formula, space group, system, theory, remark, result, observed
monoclinic AlGa7P3As5, Pm, +2% (001) biaxial strain, GGA-PBE, -, harmonic average of the effective mass of holes over crystal directions 0.135 m_e, -
monoclinic InYB2N4, Cm, 5 GPa, HSE06@PBE, -, theoretical VBM–CBM gap 1.89 eV, -
MgTi2O4, Fd-3m, -2.4% biaxial strain in the (001) plane, GFN1-xTB (tight binding), -, atomic volume 9.1 Å^3/atom, -
tetragonal Cd2CuMn, P4/mmm, -2.4% (001) biaxial strain, GGA-PBE, -, DOS near E_F (about ±0.2 eV) 0.644 states/eV per atom; spin polarization around the Fermi energy -49.99 %; maximum site-projected spin moment 3.697 Bohr magnetons; average of the two in-plane principal stresses (tension taken as positive) -0.411 GPa, -
trigonal WNbCN, P3m1, +1.5% (0001) biaxial strain, GGA-PBEsol, -, theoretical VBM–CBM gap 0.00 eV, -
hexagonal Ni2LaSi3, P6/mmm, -, GGA-PBEsol, -, DOS near E_F (about ±0.2 eV) 0.471 states/eV per atom, -
MnS, P63/mmc, at 15 GPa, GGA-PBE, -, ΔV/V_0 -24.09 %, -
trigonal Mo2WZrN4, P-3m1, -0.5% (11-20) biaxial strain, GGA-PBE, -, atomic volume 10.5 Å^3/atom, -
trigonal InGaNAs, P3m1, -, r²SCAN, doubtful: it includes the strain energy of another functional's geometry, ΔE_f -0.23 eV/atom, -
orthorhombic TiSiO4, Cmmm, -, r²SCAN, -, atomic volume 9.1 Å^3/atom, -
tetragonal NbVC2, P4/mmm, -, GGA-PBE, without LO-TO splitting, ω_max(Γ) 653 cm^-1, -
SnS2, -, "sheet, +1.5% biaxial strain in its plane", GGA-PBEsol, -, E_vac − E_CBM 5.43 eV, -
GeBiSbTe4, -, "atomically thin sheet, uniaxial strain of -1% in the sheet plane, transverse to the shortest primitive vector", GGA-PBE, doubtful, E_vac − E_CBM 4.82 eV, -
monoclinic ScLaO3, P2_1/m, -, GGA-PBE, -, density ρ 4.741 g/cm³; mean nearest-neighbour (NN) spacing 2.099 Å; lattice parameter a 6.174 Å; unit-cell parameter b 4.017 Å; c 6.846 Å; angle β between the conventional lattice vectors a and c 106.9 degrees, "ScLaO3 (perovskite, Pnma): density 5.786 g/cm³ (from unit-cell volume)"
CoCu3Al3, Imm2, -, MACE-MPA-0 (machine-learned potential), -, lowest zone-center optical phonon frequency (negative if imaginary) 87.14 cm^-1, -
SnO2, Pbca, -, HSEsol, -, theoretical VBM–CBM gap 2.53 eV, "SnO2 (phase not stated): band gap 3.6 eV (bulk, approximate)"